- ordered AlAs0.6Sb0.4 (space group Cm, #8), (010) facet, d_slab = 6.2 Å: MS2 (remark: doubtful: it includes the strain energy of another functional's geometry) surface energy σ 0.81 J/m2
- Cu2ZnSnS4 (space group I-42m), Cd substituting for Zn, 1 in 4: r2SCAN unit cell dimension a 5.448 Å, c lattice constant 10.86 Å, avg. dopant–NN distance (4 neighbors) 2.519 Å, change in cell volume per atom 1.776 %
- YCo2Si2 (space group I4/mmm, #139), (100) facet, d_slab = 5.7 Å: SCAN+rVV10 (remark: doubtful) density of electronic states g(E) within roughly 0.2 eV on either side of the Fermi level 0.733 states/eV per atom
- SnSb3 (space group R-3m), (0001) surface, 11.0 Å film: HISS+SOC calculated bandgap 0.00 eV
- Sr3Al2As4 (space group C2/c), Cd substituting for Al, 1 in 8: PBEsol substitution energy 1.28 eV
- Fe2Co3Pd3 (space group P-4m2, #115), substitutional Au impurity at the Co site (Au(Co)) (next to 2 Co, 4 Fe and 6 Pd), sublattice concentration 1/12: PBEsol density of electronic states g(E) within roughly 0.4 eV on either side of the Fermi level 0.828 states/eV per atom, near-EF spin polarization -57.91 %, total magnetization of the cell 45.89 μ_B, max. atomic spin moment ms 3.080 μ_B
- KNaLaNbO5 (space group P4/nmm, #129), substitutional Sn impurity at the Nb site (Sn(Nb)), sublattice concentration 1/4: r²SCAN+D3(BJ)-ATM substitution energy 7.17 eV
- Th3P4-type zirconium(IV) nitride: HSE06 calculated maximum bandgap in the neighbourhood of the Fermi energy 1.583 eV, calculated HOMO-LUMO gap 1.583 eV [measured: band gap 1.6 eV (cubic (c-Zr3N4))]